With HSE06, we obtain for Ba2(BO3)Cl [P-3m1] a calculated least direct gap of 4.83 eV and a calculated band gap with spin-orbit coupling of 4.83 eV. Calculations on trigonal Tl₂Pb₇ [P3̄1m] with r²SCAN yield a mean Bader charge (Tl) of -0.02 e and a mean Bader charge (Pb) of 0.01 e. With r2SCAN+rVV10, we obtain for monoclinic C₈H₁₆FeN₄Na₂O₄S₂ [P2₁/c] a bulk over shear modulus of 1.83, a longitudinal sound speed of 4.88 km/s, a transverse sound speed of 2.75 km/s, a mean sound speed of 3.05 km/s, a Debye temperature of 422 K and a minimum lattice thermal conductivity of 1.2 W/(m K). Calculations on tetragonal Hf₃Au₅ [P4/mmm] with r²SCAN yield an interband ε2 (0.5 eV) of 31, an interband ε2 (0.75 eV) of 30, an interband ε2 (1 eV) of 32, an interband ε2 (1.25 eV) of 28, an interband ε2 (1.5 eV) of 23 and an interband ε2 (2 eV) of 17.